1. BiAlBr6 (space group R-3, no. 148): r²SCAN energy of formation -1.1 eV/atom
2. Mg3Lu4Ga (space group P4/mmm): GGA-PBEsol energy of formation -0.2 eV/atom